First-principles data

GGA-PBEsol run on β-Si₃N₄(0001) surface terminated with 6.0 NH₂ and 6.0 NH per nm², band of the scissor of NH2 bonded to Si (one mode per cell) at the reacting site after the step N-HfCl3* + NH3 → N-HfCl2(NH2)* + HCl (earlier: HfCl4 binds at N-H and loses Cl as HCl), computational cell 1.5 nm² in area (remark: not checked against measurements; the product may have lower forms; rough, from few k-points) finished: I_IR per cell (in-plane, x + y) = 19 km/mol